{"compound": "CaAg2SnSSe3", "space_group": "P1", "method": "MACE-MPA-0 (machine-learned potential)", "volume [Å³ per atom]": 26.8}
{"compound": "CuAg6", "space_group": "R-3m", "system": "at 10 GPa", "method": "EAM (force field)", "volume [Å³ per atom]": 15.4}
{"compound": "Pt4SiGe3", "space_group": "Pm", "system": "(100) in-plane biaxial strain of +1%", "method": "MACE-MPA-0 (machine-learned potential)", "volume [Å³ per atom]": 16.5}
{"compound": "TaCu3", "space_group": "Fm-3m", "method": "TM", "volume [Å³ per atom]": 12.9}
{"compound": "Ba4Pt", "space_group": "Pm-3m", "system": "(001) in-plane biaxial strain of -0.75%", "method": "hybrid DFT (HSE06)", "volume [Å³ per atom]": 52.3}
{"compound": "La5V2O12", "space_group": "C2/m", "system": "opposite spins on successive (110) layers", "method": "DFT (r2SCAN)", "volume [Å³ per atom]": 15.0}
{"compound": "MoVPt2Te8", "space_group": "P2", "method": "rev-vdW-DF2", "volume [Å³ per atom]": 25.8}
{"compound": "CBr3F3Ge", "space_group": "C2/m", "system": "P = 4 GPa", "method": "r2SCAN+rVV10", "volume [Å³ per atom]": 19.2}